| Formula | Symmetry | System | Theory | Remark | Result |
|---|---|---|---|---|---|
| KLiMgO$_{2}$ | C2/m, No. 12 | - | HSE06 | - | shortest interatomic contact 1.916 Å |
| La$_{2}$PdSi$_{3}$ | Fmmm, No. 69 | $\mathrm{Ba_{La}}$ (next to 4 Pd and 8 Si), substituted fraction x = 1/8 | SCAN+rVV10 | - | density of electronic states g(E) within roughly 0.4 eV on either side of the Fermi level 0.417 states/eV per atom |
| TaW$_{7}$ | P4/mmm, No. 123 | $\mathrm{Nb_{Ta}}$, substituted fraction x = 1/4 | HSE06 | - | substitutional energy 0.12 eV |
| (101)-oriented Fe$_{5}$Ir surface | P4/mmm, No. 123 | 10.7 Å thin film | PET-OMat-S (machine-learned potential) | - | surface energy 2.52 J/m2 |
| CoPtZn$_{2}$ | Fm$\bar{3}$m, No. 225 | $\mathrm{Ga_{Zn}}$, substituted fraction x = 1/16 | HSE06 | doubtful | density of electronic states g(E) within roughly 0.4 eV on either side of the Fermi level 0.290 states/eV per atom |
| Sc4IrCu2Al | R-3m | (10-10) surface, 4.0 Å film | LDA | - | density of electronic states g(E) within roughly 0.2 eV on either side of the Fermi level 1.063 states/eV per atom |
| C$_{3}$Hf$_{2}$Zr | C2/m, No. 12 | neutral $\mathrm{Va_{Zr}}$, 24-atom supercell, referenced to the pure elements | PBEsol | - | E$_{form}$ 9.71 eV |
| CaCu12 | C2/m | neutral Cu vacancy (site 1 of 3), 26-atom cell | PBEsol | - | density of electronic states g(E) within roughly 0.4 eV on either side of the Fermi level 0.319 states/eV per atom |
| FeMn$_{4}$Ni$_{4}$Pt | P4/m, No. 83 | - | WC | - | density of electronic states g(E) within roughly 0.2 eV on either side of the Fermi level 0.711 states/eV per atom; near-E$_{F}$ spin polarization -48.18 %; largest local spin magnetic moment μ$_{spin}$ 3.472 μB |
| B$_{2}$Ir$_{5}$Mg$_{2}$Ti | P4/mbm, No. 127 | - | BEEF-vdW | doubtful | density of electronic states g(E) within roughly 0.4 eV on either side of the Fermi level 0.230 states/eV per atom |
| ordered Sn$_{0.5}$Ge$_{0.5}$TaO$_{3}$ | C2, No. 5 | - | r2SCAN | - | crystal density 6.660 g cm⁻³; mean NN distance 2.015 Å; unit-cell edge length a 5.271 Å; unit cell dimension b 9.162 Å; lattice constant c 6.972 Å; β (conventional cell) 106.0 degrees |
| BrINbSe$_{2}$ | P$\bar{1}$, No. 2 | two-dimensional structure, 4 layers thick | r²SCAN-L | - | EA 4.08 eV |
| Zr4VC2N3 | Imm2 | neutral C vacancy (site 1 of 2), 30-atom cell | r2SCAN | - | density of electronic states g(E) within roughly 0.4 eV on either side of the Fermi level 0.355 states/eV per atom |
| MnSe$_{4}$Sn | C2/m, No. 12 | neutral $\mathrm{Va_{Sn}}$, 36-atom supercell, referenced to the pure elements | r²SCAN+rVV10 | doubtful | E$_{form}$ 3.83 eV |
| C$_{2}$GaMgV$_{4}$ | P$\bar{6}$m2, No. 187 | - | HSEsol | - | density of electronic states g(E) within roughly 0.2 eV on either side of the Fermi level 0.382 states/eV per atom |
| CdHgZn3Te5 | Cm | neutral Hg interstitial, 30-atom cell, from the pure elements | r2SCAN | - | E$_{form}$ 1.80 eV |